LAK on r2SCAN geometries gives an In atom (neighbours O at 2.10, 2.11, 2.17, 2.19 and 2.44 Å; nearest metal In at 3.23 Å; 3.72 Å from the defect) at an O vacancy (charge +1; the missing O was bonded to 4 In; nearest metals In at 2.0 Å, In at 2.2 Å, In at 2.3 Å, In at 3.0 Å and Ga at 3.2 Å) in amorphous indium-gallium oxide (3:1 In:Ga) (remark: a learned potential made the glass; it may ionize in a larger cell; this form is never the stable one in HSE06) a net s spin on the atom (in its PAW sphere) of 0.005 electrons, a net p spin on the atom (in its PAW sphere) of 0.000 electrons and a net d spin on the atom (in its PAW sphere) of 0.001 electrons.